Calculated properties

Compound & Case & Functional & Remark & E_vac − E_CBM [eV] \\
\hline
MoW₂TeS₂Se₃ & nanosheet & PBE+rVV10L & doubtful & 3.77 \\